At the r2SCAN level, an In atom (bonded to 6 O; 3.81 Å from the defect) at an O vacancy (charge +2; the missing O was bonded to 4 In; nearest metals In at 2.2 Å, In at 2.4 Å, In at 2.6 Å, In at 2.7 Å and In at 3.5 Å) in a-In-Ga-O (cation ratio In:Ga = 2:1) (remark: such values missed their lab check, which had only other elements; a learned potential made the glass) shows a ¹¹⁵In quadrupolar coupling constant C_Q of 207 MHz and an electric field gradient asymmetry parameter of 0.75. According to HSE06 on r2SCAN geometries, interstitial Au at the 90° Shockley partial in Si in Fd-3m (Burgers vector 1/6⟨112⟩, line along ⟨110⟩, glide plane (111), core structure: glide set, with the double-period reconstruction, one defect per 15.4 Å of line) (remark: the same calculation in r2SCAN missed its lab check) has an Eb to the dislocation (q = +1, Eb > 0 attractive) of 1.45 eV and an Eb to the dislocation (q = -1, Eb > 0 attractive) of 1.70 eV. According to G0W0@ωB97X-D3(BJ)//ωB97X-D3(BJ), gaseous aniline has an ionisation energy of occupied level 7, counted from the highest, degenerate levels grouped of 14.3 eV, an ionisation energy of occupied level 8, counted from the highest, degenerate levels grouped of 14.5 eV, an ionisation energy of occupied level 9, counted from the highest, degenerate levels grouped of 14.8 eV, an ionisation energy of occupied level 10, counted from the highest, degenerate levels grouped of 16.2 eV, an ionisation energy of occupied level 11, counted from the highest, degenerate levels grouped of 17.2 eV and an ionisation energy of occupied level 12, counted from the highest, degenerate levels grouped of 17.4 eV. At the r2SCAN+rVV10 level, one Ne atom on free-standing monolayer 1H-MoS2 with two neighbouring S vacancies in the upper face (saddle-point configuration for penetration) (remark: bonds of the sheet break open; new bonds form within the sheet) shows a perpendicular height above the median plane of the sheet of -1.24 Å, a lateral distance d_lat to the centre of the defect of 0.67 Å, a Bader charge q on the Ne atom of -0.10 e, a nearest-neighbor distance from guest Ne to sheet S of 2.36 Å, a nearest-neighbor distance from guest Ne to sheet Mo of 2.44 Å and an average in-plane outward relaxation of the nearest S atoms away from the guest of 0.50 Å. At the PBEsol level, the band of the antisymmetric Ga-N stretch of N bonded to three Ga and Hf (mixed with the motion of the slab's own bonds; Ga-N stretch of N bonded to three Ga and Hf; the 2nd highest in wavenumber of 3 such; 2 modes per cell) at the reacting site after the step HfCl4 → HfCl3* + Cl* on bare GaN(101̄0) (computational cell 1.0 nm² in area) (remark: not checked against measurements; the product may have lower forms; rough, from few k-points) shows an IIR per cell (in-plane, x + y) of 1800 km/mol. At the r2SCAN level, Sn interstitial migration in orthorhombic iridium monosilicide in #62 (lattice parameters b < a < c) shows a QTAIM charge of Sn in the ground-state configuration of 0.96 e, a local magnetic moment on Sn in the most stable configuration of 0 μ_B, a relaxation volume in the lowest-energy state of 23.8 Å^3, a shortest Sn-Ir distance in the lowest-energy state of 2.62 Å and a shortest Sn-Si distance in the lowest-energy state of 2.83 Å. At the optB88-vdW//rev-vdW-DF2 level, loss of a (CH₃)₃CN ligand from adsorbed Mo((CH₃)₃CN)2Cl₂ to give adsorbed Mo((CH₃)₃CN)Cl₂ and adsorbed (CH₃)₃CN on Mo(110) carrying 11.4 Si per nm² (slab area 1.75 × 10⁻¹⁴ cm² per cell) (remark: the same calculation in rev-vdW-DF2 missed its lab check on clean surfaces' barriers; the barrier may be too high, as the path starts above the reactants' lowest state; the surface itself rearranges; the clean surface was searched harder than the layer) shows a transition-state destabilization relative to the clean surface, both energies referenced to the gas (positive = less stable) of 3.46 eV. At the RPBE on r2SCAN geometries level, the recoil ejection of O from the surface of O-modified Ru(0001) (1.3 O nm⁻² added to the bare surface) (momentum imparted along the outward normal to the topmost atom, O, held to the surface by 3 O-Ru bonds, 0.76 nm² surface cell at 0 K) (remark: the same calculation in r2SCAN missed its lab check on differences between elements' cohesive energies) shows an E_removal (neutral O to infinite separation, unrelaxed) of 5.71 eV. According to one-shot HSE06 on r2SCAN+rVV10 orbitals and geometries, an unsupported (001) nanosheet comprising 4 cationic layers of t-Hf₀.₅Zr₀.₅O₂ (P42/nmc) (indices on the 3.6×3.6×5.2 Å cell, Hf/Zr in alternate planes, in-plane lattice optimized, area normalization to the as-cut cell, no passivation) (remark: not checked against measurements; the film left that phase as it relaxed, and what it became depends on the search; the k-mesh can miss a band edge) has an EA (average of both surfaces) of 3.02 eV. According to r2SCAN ΔSCF on r2SCAN+rVV10 geometries, a Cl atom (bonded to Hf; one of 4 alike) of intact adsorbed HfCl4 on amorphous Si3N4 with 4.3 F and 4.3 NH per nm² (coverage 0.86 per nm²) (remark: not checked against measurements; one small patch, and a learned potential made the glass; the surface is metastable, as it has a lower form) has a Cl 2p3/2 binding energy minus that of Cl bonded to Hf in gaseous HfCl₄ of -2.21 eV, a Cl 2p3/2 CLS in the initial-state approximation, relative to Cl bonded to Hf in isolated HfCl₄ molecules of -1.23 eV and a core-hole screening part of the Cl 2p3/2 CLS relative to Cl bonded to Hf in an isolated HfCl₄ molecule of -0.98 eV. At the r2SCAN level, the complex formed by substitutional Mo on the In site and substitutional N on the O site in bixbyite indium oxide (charge +2, C1 symmetry, local vibrational mode: the 3rd highest of 4 found about its light atoms, mostly of atoms other than the defect's N, in a phonon gap) (remark: its lab check passed, but had no case like this) shows an ω_harm of 282 cm^-1 and a harmonic frequency ω with nitrogen-15 substituted for the defect's nitrogen-14 atom of 281 cm^-1. At the RPBE level, diffusion of Zr along the fcc Rh Σ5 (310)[001] symmetric tilt GB (remark: the same calculation in r2SCAN missed its lab check; may depend on the cell's width) shows an E_seg relative to the most stable bulk Rh site (negative = bound) of -0.80 eV. At the RPBE on r2SCAN geometries level, one impact of a neutral 35 eV Ar atom on amorphous SiO₂ with fluorine, reconstructed (incident along the normal, aimed at a point 0.1 Å from the highest atom, which is F, on a line that passes 0.10 Å from F 0.8 Å above the top and 1.02 Å from Si 0.4 Å below the top, slab at 0 K) (remark: not checked against measurements; a longer run might end differently; the slab is thin for this impact; one trajectory, not a mean; a learned potential made the glass) shows a ΔE from the pre-impact slab and free projectile to the relaxed slab and everything that left it, at rest of 4.60 eV. According to r2SCAN+rVV10, a gain peak (mostly the rock of CH3 bonded to N) in the infrared difference spectrum (after less before, reacting groups only, field normal to the surface, 20 cm-1 line width) of the step Si-H* + Hf(NEtMe)4 → Si-Hf(NEtMe)3* + HNEtMe on H-passivated Si₀.₅Ge₀.₅(100)-2×1 surface with one H atom per dimer atom (computational cell 1.2 nm² in area) (remark: one random arrangement of the alloy; the product may have lower forms) has a harmonic vibrational wavenumber ν̃ of 1243 cm^-1. According to r2SCAN+rVV10, single Cs atom on free-standing ML 1H-WSe₂ with a pair of nearest-neighbour vacant Se columns (at the site where it adsorbs) has a Cs Bader charge of 0.86 e, a Hirshfeld spin population of Cs, N↑ − N↓ of 0.00 μ_B, a N↑ − N↓ of 1 μ_B, a nearest-neighbor Cs–Se distance of 3.68 Å and a nearest-neighbor Cs–W distance of 4.05 Å. According to r2SCAN+rVV10, a single Cu adatom on O-covered Pt(111) (θ_O = 0.25 ML) (remark: this method missed its lab check on metal adatoms; the program warned about an electronic state; the added element's arrangement is assumed) has an adsorption energy referenced to the isolated gas-phase atom (negative if bound) of -3.221 eV. According to r2SCAN, substitutional Sn on the Os site in cubic OsAl in #221 (chemical potentials bounded by the elemental phases or spontaneous vacancy formation, competing compounds not considered) (remark: not checked against measurements) has a defect formation energy of dissolved Sn, Os-rich chemical potentials, bulk Sn reference of 1.24 eV and a defect formation energy of dissolved Sn, Al-rich chemical potentials, bulk Sn reference of 0.36 eV. According to r2SCAN, In in I4/mmm (body-centred tetragonal structure, in shear on (011) along [1-11], other stresses relaxed) (remark: in r2SCAN the structure is unstable, or nearly so, even before it's strained) has an energy increase ΔE relative to the unsheared crystal at 7.9% shear strain of 1.9 meV atom⁻¹, an energy increase ΔE relative to the unsheared crystal at 8.8% shear strain of 2.2 meV atom⁻¹ and an energy increase ΔE relative to the unsheared crystal at 10.5% shear strain of 2.6 meV atom⁻¹. According to r2SCAN on r2SCAN+rVV10 geometries, an N atom (in C7H12HfNO; bonded to 2 C and Hf; accepting an H bond from O) of the adsorbed product of the step O-Hf(C5H5)(NMe2)2* + H2O → O-Hf(C5H5)(NMe2)(OH)* + HNMe2 (earlier: HfCp(NMe2)3 binds at O-H and loses NMe2 as HNMe2) on (001)-oriented monoclinic ZrO₂ after surface hydroxylation (7.5 × 10¹⁴ OH/cm² in bridging sites) (adsorbed at a surface density of 0.93 × 10¹⁴ per cm²) (remark: the product may have lower forms) has a net Bader charge of the nitrogen atom in the ground state of -1.28 e, a Bader charge of N with the core hole (hole charge included) of -1.20 e and an adsorbate's uptake of Bader electrons in response to core ionisation (overstates the charge transfer) of 0.20. At the rev-vdW-DF2//r2SCAN+rVV10 level, the reaction OH(surface) + HBr(g) → Br(surface) + H2O(g) on hydroxylated rutile SnO₂(110) slab (OH_t = 4.7 nm⁻², OH_b = 4.7 nm⁻²) after OH→Br exchange of 2.3 nm⁻² (periodic surface cell, 1.29 nm² in area) (remark: not checked against measurements; sensitive to the slab's thickness) shows a mean reaction energy between zero coverage and this coverage of -0.41 eV and an average ΔE of reaction over the coverage range from 0.8 per nm² to the present coverage of -0.38 eV. At the TASK level, interstitial Cl near the interface of HfO2/SiO2 on Si(001) (model 2) (1.7 Å into the amorphous SiO2 from interface 4, the lower (001) face of Si against SiO2, bonded to 1 Si at charge +1, bonded to 1 Hf + 1 Si at charge -1) (remark: one site in one model; its rebonding leaves an atom further out short of a bond; not converged with the cell's size; its depth differs with its charge; the same calculation in HSE06 missed its lab check) shows a Hubbard U of the defect level, U_eff, with q = 0 as the middle charge state of 0.73 eV. At the r2SCAN+rVV10//rev-vdW-DF2 level, the reaction Ni(CH2CHCH2)2* → Ni(CH2CHCH2)(CH2CHCH)* + H* on Si-terminated NiSi2(111) precovered with 5.2 CH2CHCH2 per nm² (1.15 nm² cell) (remark: the same calculation in rev-vdW-DF2 missed its lab check on clean surfaces' barriers; the layer has a lower arrangement that the search missed; the layer rearranges into a higher form than its reference, and a lower one may exist; the search may have missed a lower arrangement of the layer; any barrier to entering the layer is left out) shows an apparent activation barrier, referenced to the gas-phase reactant of 1.00 eV. According to ωB97M-V/SMD//B3LYP-D4, the reaction of Si(OH)(CH₃)(OSiH₃)₂ with S(O)₂(OH)(OOH) in water to give Si(OH)(OCH₃)(OSiH₃)₂ and H₂SO₄ (solutes in molecular (undissociated) form, 1 M in pure water, implicit solvation only) (remark: checked against only a few measurements) has a reaction Gibbs energy ΔrG at 25 °C of -344.4 kJ mol⁻¹ and an electronic energy of reaction of -354.2 kJ mol⁻¹. According to r2SCAN-D4//ωB97X-D3(BJ), the gas-phase insertion Sn(CH3)4 + SiCl2 → Sn(SiCl2CH3)(CH3)3 has an enthalpy of reaction at 298 K of -208.0 kJ mol⁻¹. At the r2SCAN on HSE06 geometries level, a S-vacancy complex in diamond (carbon) (charge -1, spin 1/2, about D3d symmetry, nucleus: C with 4 C at 1.54 to 1.55 Å, 3.18 Å from the atom with the most spin, mean of 6 alike) shows a ∫(ρ↑ − ρ↓) dV over the atom's Voronoi cell of 0.004 electrons. According to LAK ΔSCF on r2SCAN geometries, a metal with a share of the trapped electrons at an O vacancy holding one H (charge -1; with two electrons trapped on metals) in amorphous oxide with a metal composition of In:Ga:Zn = 1:2:1 (remark: not checked against measurements; a learned potential made the glass; without the cell's charged background, about 0.2 eV higher per unit of positive charge; some sites may ionize in a larger cell; most sites are probably less stable than at charge +1) has a Zn 2p ⟨ΔEb⟩ over 7 Zn sites (zero at the mean Zn binding energy of the film without defects) of -0.26 eV, a ΔEB(Zn 2p) relative to the Zn average in the defect-free film (minimum of 7 Zn sites) of -0.61 eV and a ΔBE(Zn 2p) relative to the Zn mean in the defect-free film (max of 7 Zn sites) of 0.08 eV. At the PBEsol on HSE06 geometries level, the complex formed by substitutional C on the N site and substitutional Ga on the Al site in aluminum nitride (charge 0, spin 1/2, about C1 symmetry, nucleus: Al with 3 N at 1.87 to 1.89 Å and 1 C at 2.04 Å, 2.04 Å from the atom with the most spin) shows a ²⁷Al CQ of 8.56 MHz and a ∫(ρ↑ − ρ↓) dV over the atom's Voronoi cell of 0.074 electrons. At the r2SCAN level, diffusion of the pair of substitutional Mg and a vacancy on Al sites along the Σ3 (111)[1-10] symmetric tilt grain boundary in CsCl-type IrAl (remark: not checked against measurements) shows a migration energy along [11̄0] of 1.48 eV, a migration energy along [112̄] of 1.48 eV, a lowest activation energy for migration along the boundary minus that in the bulk of -1.40 eV and a migration barrier in the easiest direction minus the bulk's, plus the segregation energy of 0.31 eV. At the PBEsol on r2SCAN geometries level, vacancy-mediated Y diffusion in hexagonal niobium nitride in #187 (on the Nb sublattice, in a pair with one Nb vacancy) (remark: not checked against measurements; activation energies built on it missed their lab check) shows an in-plane migration barrier, (001) plane of 3.17 eV, an upper limit on the migration energy for diffusion in all three dimensions of 3.40 eV and a highest saddle-point energy for solute jumps, relative to the most stable solute–vacancy pair of 1.67 eV. At the r2SCAN+rVV10//rev-vdW-DF2 level, Sc(N(CH3)2)3 adsorbed on Al/Sc-terminated Al3Sc(111) precovered with 10.3 H per nm² (slab area 2.03 × 10⁻¹⁴ cm² per cell) (remark: the same calculation in rev-vdW-DF2 missed its lab check on clean surfaces; the surface itself rearranges) shows a binding energy to the surface (negative if bound) of -2.20 eV and a shift in adsorption energy vs. the clean surface (positive if weaker) of 0.74 eV. According to r2SCAN, an O atom (bonded to 3 In; 2.41 Å from the defect) at interstitial H (charge +1; as a hydroxyl; nearest metals In at 2.5 Å, Zn at 2.5 Å, Zn at 2.5 Å, Ga at 2.8 Å and Zn at 3.1 Å) in amorphous form of InGaZnO₄ (remark: such values missed their lab check; a learned potential made the glass) has a ¹⁷O NMR quadrupolar coupling parameter C_Q of 4.84 MHz and an electric field gradient asymmetry parameter of 0.65. According to r2SCAN+rVV10, an antiparallel MgCl₂/SnS₂ heterobilayer (MgCl₂ on top) in AbC CbA stacking (bottom-up stacking notation, uppercase anions, strained into a commensurate 1×1 cell) (remark: not checked against measurements) has a total energy minus that of the AbC AcB-stacked structure of 53.26 meV per unit cell, an interlayer distance between facing atomic planes of 3.739 Å and a Δφ (electrostatic potential in vacuum, above minus below) of 33.2 mV.